## θ-TaN(0001), with a full layer of NH in the places of the next N, surface N atom (bonded to H and 3 Ta, and to Hf of the adsorbate; 0.1 Å above the adsorbate-free surface's top heavy atom; one of 2 alike) beside the adsorbed product of the step N-H* + HfCl4 → N-HfCl3* + HCl, adsorbate coverage of 1.12 per nm²
RPBE ΔSCF on r²SCAN+rVV10 geometries results
remark: its lab check passed, but had no case like this; an idealized termination; the slab is probably too thin, so it may be 0.4 eV off; the product may have lower forms
nitrogen 1s electron binding energy below the Fermi level after calibration against a single experimental peak: 397.08 eV
N 1s CLS relative to the substrate component: -0.94 eV

## CH3-functionalized α-cristobalite SiO2(101) with 4.9 Si–CH3 sites/nm², surface C atom (bonded to 3 H, and to C of the adsorbate; 1.8 Å above the adsorbate-free surface's top heavy atom) beside reacted acetylacetone (enol) (turned into C6H11O2 (with CH3 from the slab, on Si)), adsorbate coverage of 0.61 per nm²
PBEsol ΔSCF on r²SCAN+rVV10 geometries results
remark: its lab check passed, but had no case like this; other products may be lower
BE(C 1s) relative to E_vac of the surface prior to adsorption (single-line experimental calibration): 289.52 eV

## bare (010) surface of NiSi (space group Pnma, b < a and b < c), F atom (bonded to Si of the surface) of reacted HF (split into F (on Si) and H (on Si)), adsorbate coverage of 0.89 per nm²
RPBE ΔSCF on r²SCAN+rVV10 geometries results
remark: not checked against measurements; the thin slab distorts; the surface is metastable, as it has a lower form; other products may be lower
F 1s binding energy shift relative to F bonded to H in gas-phase HF (work function of the adsorbate-free surface added): -4.77 eV

## bixbyite In2O3 (Ia-3), Pb on In's site, on the 24d site with 6 O neighbours at a mean 2.19 Å, in the growth that favours it most, with chemical potentials relative to the elements of -1.39 eV for Pb and -2.98 eV for In
r²SCAN with HSE06 band edges results
remark: not checked against measurements
defect formation energy at the valence band maximum (q = +1): -1.68 eV
defect formation energy at the valence band maximum (q = -1): 4.01 eV
formation energy (EF = Eg/2): -0.38 eV

## C diffusion along the Rh(111)/Ti-terminated TiN(111) coincidence interface, 16:13 supercell match, relative rotation 13.9°, with the strain (-0.4% and -0.4%) applied to TiN
DFT-PBEsol results
remark: the same calculation in r2SCAN missed its lab check; an idealized interface; metastable, as the host can rebuild around the defect
[-101] diffusion activation energy, migration plus any defect formation: 2.35 eV
[1-21] diffusion activation energy, migration plus any defect formation: 2.35 eV
activation energy in the easiest direction minus the bulk value: 0.53 eV
activation energy of the triple product sδD_gb minus that of bulk diffusion (easiest direction): -0.25 eV

## Cl on O's site in amorphous InGaZnO4 of low density (5.24 g/cm³), at an O site originally bonded to Ga at 1.82 Å, Zn at 1.90 Å, In at 2.11 Å, Fermi level at the conduction band minimum, against ½Cl2 and ½O2
HISS results
remark: a learned potential made the glass; not checked against measurements; one site in one model
formation energy of the defect in the +1 charge state: 2.35 eV

## Cu5Cs2Se4 (Cmcm, No. 63), relaxed using the r2SCAN functional, a the shortest axis and b the longest
DFT-PBEsol results
specific Sharvin conductance, (111) plane: 0.259 ×10¹⁵ S/m²

## ZrO2 in space group Pca2₁ (No. 29), stress-free, single domain, axis 1 the long one and 3 along the polarization as counted from fluorite
r²SCAN+rVV10 results
remark: not checked against measurements
elastic constant C44: 88 GPa
elastic constant C55: 91 GPa
elastic constant C66: 127 GPa

## Ru(CO)3 on Al-terminated RuAl(100)
optB88-vdW//rev-vdW-DF2 results
remark: the same calculation in rev-vdW-DF2 missed its lab check
E_f (vs. Ru(s), CH4(g), H2O(g), H2(g)): 3.05 eV

## unsaturated bond on a Si atom bonded to three O atoms, close to the interface of SiO2 on Si0.5Ge0.5(001) strained to match Si, 3.6 Å into the amorphous SiO2 from interface 2, total charge 0, reaction: Si• + H2O → Si-OH + H
DFT-HSE06 results
remark: one path at one site in one model; an end point may not be fully relaxed; the path dips below its end; not checked against measurements
relative energy of the final state (zero: separated neutral dangling bond and H2O gas molecule): -0.47 eV

## gas-phase ion-pair formation e⁻ + SnCl2(thf) → SnCl2⁻ + THF⁺ + e⁻, thf: tetrahydrofuran
r²SCAN-D4//ωB97X-D3(BJ) results
remark: not checked against measurements
thermochemical threshold at 0 K: 8.14 eV

## ferroelectric Pca2_1 Hf0.5Zr0.5O2(001) film sandwiched between Mo(110) electrodes under short-circuit conditions, 8 cation planes thick, ordered alloy, bcc Mo strained to fit the film, abrupt single-domain model, polarization counted from cubic fluorite, polarized from bottom to top, with one O vacancy between cation planes 4 and 5 from the bottom, on a site that is fourfold in the bulk, one per 79 Å², neutral cell, planes counted from the interface that the polarization points away from
r²SCAN+rVV10 results
remark: not checked against measurements
layer-resolved density of states at EF for cation layer 1: 0.097 per eV per cation
layer-resolved density of states at EF for cation layer 2: 0.0057 per eV per cation
layer-resolved density of states at EF for cation layer 3: 0.00043 per eV per cation
layer-resolved density of states at EF for cation layer 4: 0.0023 per eV per cation
layer-resolved density of states at EF for cation layer 5: 0.0019 per eV per cation
layer-resolved density of states at EF for cation layer 6: 0.00073 per eV per cation

## electron-induced dipolar dissociation of gaseous NbO(OH)3 into O⁻ and Nb(OH)3⁺
ωB97M-V//ωB97X-D3(BJ) results
remark: not checked against measurements
thermochemical threshold at 0 K: 12.55 eV

## bare Mo(110), reaction C2H5S* → C2H4 + SH* at a full inhibitor layer of diethyl sulfide (bound by Et2S → C2H5S* + C2H5*; 2.6 per nm²), 1.54 nm² cell
RPBE//r²SCAN+rVV10 results
remark: r2SCAN+rVV10 missed its lab check on layers' densities and losses; a higher saddle may lie on the way; the reference surface relaxed to a lower form; the saddle may be that of another motion
Ea: 1.22 eV

## F_O in amorphous In-Ga oxide (In:Ga = 1:2), at an O site originally bonded to Ga at 1.79 Å, Ga at 1.83 Å, Fermi level at the conduction band minimum, against ½F2 and ½O2
HISS results
remark: a learned potential made the glass; not checked against measurements; one site in one model
formation energy of the defect in the +1 charge state: -0.13 eV
formation energy of the defect in the -1 charge state: -0.81 eV

## the gas-phase dissociation ZnMe(dmp) → ZnMe + dmp, dmp: 3-dimethylaminopropyl
r²SCAN-D4//ωB97X-D3(BJ) results
remark: not checked against measurements
bond dissociation energy at 0 K: 3.11 eV